Calculated properties

Hg₄SSe₂Te [R3m] | LAK (remark: doubtful: it includes the strain energy of another functional's geometry) | ΔH_f -0.02 eV atom⁻¹